Computed values

| formula | space group | functional | result |
|---|---|---|---|
| K2PbPuCl8 | P2/m | r2SCAN+U | shortest Pu–Cl bond length 2.59 Å; shortest Pb–Cl bond length 2.76 Å; shortest K–Cl bond length 2.99 Å |
| PdTe2Se | P-1 | r2SCAN+rVV10 | shortest Se–Se distance 2.37 Å; shortest Pd–Te bond length 2.65 Å |
| VS | P-6m2 | r2SCAN | shortest V–S bond length 2.39 Å |
| Hf3Ni12Ga | P4/mmm | r2SCAN | shortest Ni–Ga bond length 2.49 Å; shortest Ni–Ni distance 2.49 Å; shortest Hf–Ni bond length 2.59 Å |
| LaHf2Ni9 | R-3m | r2SCAN | shortest Ni–Ni distance 2.36 Å; shortest Hf–Ni bond length 2.76 Å; shortest La–Ni bond length 2.82 Å |
| Rb2KCdBr5 | I4/mcm | r2SCAN+rVV10 | shortest Cd–Br bond length 2.58 Å; shortest Rb–Br bond length 3.32 Å; shortest K–Br bond length 3.69 Å |
| Sr3Pd2Zn4 | C2/m | r2SCAN | shortest Pd–Zn bond length 2.57 Å; shortest Zn–Zn distance 2.57 Å; shortest Sr–Zn bond length 3.23 Å |
| Rb4NaPu3O12 | C2/m | r2SCAN+U | shortest Pu–O bond length 1.84 Å; shortest Na–O bond length 2.45 Å; shortest Rb–O bond length 3.05 Å |
| Cu2Ag3Au2 | Cmmm | r2SCAN | shortest Cu–Cu distance 2.45 Å; shortest Cu–Ag bond length 2.64 Å; shortest Cu–Au bond length 2.71 Å; shortest Ag–Ag distance 2.82 Å |
| YIrAl4Si2 | P4/mmm | r2SCAN | shortest Si–Si distance 2.29 Å; shortest Ir–Al bond length 2.49 Å; shortest Y–Si bond length 3.16 Å |
| La2Pt3SnGe4 | P-4m2 | r2SCAN | shortest Pt–Ge bond length 2.45 Å; shortest Sn–Ge bond length 2.71 Å; shortest La–Ge bond length 3.32 Å |
| CoPt3Ge4 | Pm | r2SCAN | shortest Pt–Ge bond length 2.40 Å; shortest Co–Ge bond length 2.41 Å |